GaIrSe3 [P21/m] was studied in r2SCAN+rVV10, where its Ga 4s orbital occupancy per atom equals 1.1, its normalized first moment of the occupied Ga 4s projected density of states about the VBM equals -6.96 eV, its Ga 4p orbital occupancy per atom equals 1.7, its Ir 5d orbital occupancy per atom equals 7.7, its normalized first moment of the occupied Ir 5d projected density of states about the VBM equals -2.55 eV and its Se 4p orbital occupancy per atom equals 4.3.

Within r2SCAN meta-GGA, KHS3 [P21, No. 4] is found to have a K 3p orbital occupancy per atom of 6.0, a normalized first moment of the occupied K 3p projected density of states about the VBM of -13.69 eV, a H 1s orbital occupancy per atom of 0.6, a normalized first moment of the occupied H 1s projected density of states about the VBM of -6.41 eV, a S 3p orbital occupancy per atom of 4.4 and a normalized first moment of the occupied S 3p projected density of states about the VBM of -3.46 eV.

Ca2NiSn6 [Amm2, No. 38] was studied in r2SCAN meta-GGA, where its Ni 3d orbital occupancy per atom equals 9.0, its occupied Ni 3d band centre relative to EF equals -1.84 eV, its Sn 5s orbital occupancy per atom equals 1.5, its occupied Sn 5s band centre relative to EF equals -7.18 eV, its Sn 5p orbital occupancy per atom equals 2.9 and its occupied Sn 5p band centre relative to EF equals -2.58 eV.

Ba2Ti3S8 [C2/m] was studied in r2SCAN+rVV10, where its Ba 5p orbital occupancy per atom equals 6.0, its normalized first moment of the occupied Ba 5p projected density of states about the VBM equals -12.25 eV, its Ti 3d orbital occupancy per atom equals 2.5, its S 3p orbital occupancy per atom equals 4.8 and its normalized first moment of the occupied S 3p projected density of states about the VBM equals -2.25 eV.

TlCdI3 (thallium cadmium triiodide) [Pnma, No. 62] was studied in r2SCAN+rVV10, where its Tl 6s orbital occupancy per atom equals 2.0, its normalized first moment of the occupied Tl 6s projected density of states about the VBM equals -4.08 eV, its Tl 6p orbital occupancy per atom equals 0.9, its Cd 4d orbital occupancy per atom equals 10, its normalized first moment of the occupied Cd 4d projected density of states about the VBM equals -7.97 eV and its I 5p orbital occupancy per atom equals 5.4.

CaAuScTe3 [Cmcm, No. 63] was studied in r2SCAN+rVV10, where its Au 5d orbital occupancy per atom equals 9.8, its normalized first moment of the occupied Au 5d projected density of states about the VBM equals -4.82 eV, its Sc 3d orbital occupancy per atom equals 1.7, its normalized first moment of the occupied Sc 3d projected density of states about the VBM equals -2.76 eV, its Te 5s orbital occupancy per atom equals 1.8 and its normalized first moment of the occupied Te 5s projected density of states about the VBM equals -11.69 eV.

Hf4CuGe [I422, No. 97] was studied in r2SCAN meta-GGA, where its Hf 5d orbital occupancy per atom equals 3.1, its occupied Hf 5d band centre relative to EF equals -1.55 eV, its Cu 3d orbital occupancy per atom equals 9.6, its occupied Cu 3d band centre relative to EF equals -3.62 eV, its Ge 4s orbital occupancy per atom equals 1.3 and its occupied Ge 4s band centre relative to EF equals -9.18 eV.

C12H22F3OP [Cc, No. 9] was studied in r2SCAN+rVV10, where its O 2p orbital occupancy per atom equals 4.7, its normalized first moment of the occupied O 2p projected density of states about the VBM equals -2.69 eV, its F 2p orbital occupancy per atom equals 5.1 and its normalized first moment of the occupied F 2p projected density of states about the VBM equals -6.41 eV.